## monoclinic Ru₂InSb₅ (space group C2/m, No. 12)
r²SCAN+rVV10 results
mass per unit volume: 7.54 g/cm3
decomposition energy ΔEd (compound minus competing phases): 253 meV atom⁻¹
cohesive energy: 3.77 eV atom⁻¹
total density of states (TDOS) at EF: 0.78 per eV per atom

## Hf2Ti3C4 (space group C2/m)
r²SCAN results
mass per unit volume: 8.26 g/cm3
decomposition energy ΔEd (compound minus competing phases): 51 meV atom⁻¹
cohesive energy: 7.30 eV atom⁻¹
total density of states (TDOS) at EF: 0.25 per eV per atom

## trigonal Fe₂Si (space group P3̄m1, No. 164)
r²SCAN results
mass per unit volume: 7.33 g/cm3
decomposition energy ΔEd (compound minus competing phases): 28 meV atom⁻¹
cohesive energy: 4.87 eV atom⁻¹
total density of states (TDOS) at EF: 0.27 per eV per atom
measured: Fe2Si (phase not stated): density 7 g/cm³

## orthorhombic YScSe₃ (space group Cmcm, No. 63), spin-unpolarized
r²SCAN+rVV10 results
mass per unit volume: 5.26 g/cm3
cohesive energy: 5.41 eV atom⁻¹

## triclinic Al₂TaO₅ (space group P1̄, No. 2)
r²SCAN results
mass per unit volume: 6.04 g/cm3
decomposition energy ΔEd (compound minus competing phases): 69 meV atom⁻¹
cohesive energy: 6.77 eV atom⁻¹

## tetragonal LaCu₂ (space group I4₁/amd, No. 141)
r²SCAN results
mass per unit volume: 7.06 g/cm3
cohesive energy: 4.09 eV atom⁻¹
total density of states (TDOS) at EF: 0.61 per eV per atom

## monoclinic ScTiPt₂ (space group Cm, No. 8)
r²SCAN results
mass per unit volume: 11.65 g/cm3
decomposition energy ΔEd (compound minus competing phases): 8 meV atom⁻¹
cohesive energy: 6.18 eV atom⁻¹
total density of states (TDOS) at EF: 0.34 per eV per atom

## GeTcO4 (space group C2/m)
r²SCAN results
mass per unit volume: 6.42 g/cm3
decomposition energy ΔEd (compound minus competing phases): 19 meV atom⁻¹
cohesive energy: 5.31 eV atom⁻¹

## tetragonal La₂Ge₂VN₅ (space group P4̄, No. 81)
r²SCAN results
mass per unit volume: 5.71 g/cm3
decomposition energy ΔEd (compound minus competing phases): 72 meV atom⁻¹
cohesive energy: 5.44 eV atom⁻¹

## triclinic ScSb₃Te₆ (space group P1̄, No. 2)
r²SCAN+rVV10 results
mass per unit volume: 6.01 g/cm3
decomposition energy ΔEd (compound minus competing phases): 3 meV atom⁻¹
cohesive energy: 3.22 eV atom⁻¹

## monoclinic InTaO₂ (space group P2₁/m, No. 11)
r²SCAN results
mass per unit volume: 7.77 g/cm3
decomposition energy ΔEd (compound minus competing phases): 69 meV atom⁻¹
cohesive energy: 6.11 eV atom⁻¹
total density of states (TDOS) at EF: 0.17 per eV per atom

## orthorhombic Sr₃Co₂O₆ (space group Ccce, No. 68)
r²SCAN+U results
mass per unit volume: 5.25 g/cm3
decomposition energy ΔEd (compound minus competing phases): -6 meV atom⁻¹

## monoclinic InTa₃N₆ (space group C2/m, No. 12)
r²SCAN results
mass per unit volume: 9.18 g/cm3
decomposition energy ΔEd (compound minus competing phases): 57 meV atom⁻¹
cohesive energy: 6.48 eV atom⁻¹

## triclinic ZnGa₂HfS₆ (space group P1, No. 1)
r²SCAN+rVV10 results
mass per unit volume: 4.52 g/cm3
decomposition energy ΔEd (compound minus competing phases): 29 meV atom⁻¹
cohesive energy: 4.43 eV atom⁻¹

## orthorhombic ZrWO₄ (space group Cmcm, No. 63)
r²SCAN results
mass per unit volume: 7.63 g/cm3
decomposition energy ΔEd (compound minus competing phases): 226 meV atom⁻¹
cohesive energy: 6.87 eV atom⁻¹
total density of states (TDOS) at EF: 0.14 per eV per atom

## tetragonal YFeB (space group P4/nmm, No. 129)
r²SCAN results
mass per unit volume: 5.41 g/cm3
decomposition energy ΔEd (compound minus competing phases): 14 meV atom⁻¹
cohesive energy: 5.31 eV atom⁻¹
total density of states (TDOS) at EF: 0.58 per eV per atom

## tetragonal CsBiBr₂ (space group P4/mmm, No. 123)
r²SCAN results
mass per unit volume: 5.66 g/cm3
decomposition energy ΔEd (compound minus competing phases): 311 meV atom⁻¹
cohesive energy: 2.45 eV atom⁻¹
total density of states (TDOS) at EF: 0.42 per eV per atom

## orthorhombic BiPtRh₂O₆ (space group Cmmm, No. 65)
r²SCAN results
mass per unit volume: 9.80 g/cm3
decomposition energy ΔEd (compound minus competing phases): -22 meV atom⁻¹
cohesive energy: 4.57 eV atom⁻¹
total density of states (TDOS) at EF: 0.36 per eV per atom

## hexagonal ReB₂
PBEsol results
mass per unit volume: 12.80 g/cm3
decomposition energy ΔEd (compound minus competing phases): -90 meV atom⁻¹
total density of states (TDOS) at EF: 0.21 per eV per atom
measured: density 12.68 g/cm³ (hexagonal, theoretical density from lattice)

## monoclinic Ti₅As₂ (space group P2₁/m, No. 11)
r²SCAN+rVV10 results
mass per unit volume: 5.75 g/cm3
decomposition energy ΔEd (compound minus competing phases): 5 meV atom⁻¹
cohesive energy: 5.23 eV atom⁻¹
total density of states (TDOS) at EF: 0.67 per eV per atom

## rhombohedral Cr₂Be₁₇ (space group R3̄m, No. 166)
r²SCAN results
mass per unit volume: 2.65 g/cm3
decomposition energy ΔEd (compound minus competing phases): 18 meV atom⁻¹
cohesive energy: 3.83 eV atom⁻¹
total density of states (TDOS) at EF: 0.15 per eV per atom

## triclinic BaIn₂ZrSe₆ (space group P1̄, No. 2)
r²SCAN results
mass per unit volume: 4.84 g/cm3
decomposition energy ΔEd (compound minus competing phases): 106 meV atom⁻¹
cohesive energy: 4.02 eV atom⁻¹

## monoclinic CoRhSbAs₃ (space group P2₁/c, No. 14), spin-unpolarized
r²SCAN+rVV10 results
mass per unit volume: 8.04 g/cm3
cohesive energy: 4.17 eV atom⁻¹

## trigonal ZrNb₃Fe₆Ga₂ (space group P3m1, No. 156)
r²SCAN results
mass per unit volume: 8.23 g/cm3
decomposition energy ΔEd (compound minus competing phases): 26 meV atom⁻¹
cohesive energy: 5.11 eV atom⁻¹
total density of states (TDOS) at EF: 0.81 per eV per atom